Computed values

- CaSiN2 (space group I-42d): MACE-MPA-0 (machine-learned potential) B$_{0}$ 134 GPa
- beta-MoGe$_{2}$ (space group I4/mmm): r2SCAN B$_{0}$ 176 GPa
- Cr1 Hf2 Mn1 (space group Fm$\bar{3}$m): HSE06 B$_{0}$ 134 GPa
- Cd3SSeTe (space group Imm2): Stillinger-Weber (force field) B$_{0}$ 50 GPa
- C1 Hf1 N3 Ti3 (space group P4/mmm): HSE06 B$_{0}$ 290 GPa
- ScZr2As (space group Cmcm): MACE-MPA-0 (machine-learned potential) B$_{0}$ 93 GPa
- Cd2 Mg1 S1 Se2 (space group Imm2): vdW-DF2 B$_{0}$ 48 GPa
- CoAg6Al (space group P4/mmm): PET-OMat-S (machine-learned potential) (remark: not the ground state) B$_{0}$ 96 GPa
- Mo1 O5 W1 (space group Amm2): PET-OMat-S (machine-learned potential) B$_{0}$ 175 GPa
- LaCoAl6 (space group P4/mmm), on the lattice of LaCoGa6: PBEsol B$_{0}$ 107 GPa
- Mn2 Rh3 Sb1 (space group P$\bar{3}$m1): PBEsol B$_{0}$ 196 GPa
- InGa2 (space group I4/mmm): r2SCAN B$_{0}$ 51 GPa
- Bi1 Pt8 Sc2 (space group P4/mmm): SevenNet-l3i5 (machine-learned potential) B$_{0}$ 138 GPa
- ordered Sn$_{0.75}$Ge$_{0.25}$S (space group R3m): PBEsol B$_{0}$ 47 GPa
- C$_{18}$H$_{14}$N$_{2}$O$_{2}$Se$_{2}$ (space group P2$_{1}$/c): SevenNet-0+D3(BJ) (machine-learned potential) B$_{0}$ 18 GPa
- S1 Sb1 Sc1 (space group P4/nmm): PET-OMat-S (machine-learned potential) B$_{0}$ 72 GPa